DFT results

a-InGaZnO4, O atom (bonded to 2 Ga and 1 Zn at 1.85 to 1.93 Å), defect-free, quenched sample 5 by HSE06 on r2SCAN geometries (remark: such values missed their lab check; a learned potential made the glass) => electric quadrupole coupling constant C_Q of the O-17 nucleus 5.97 MHz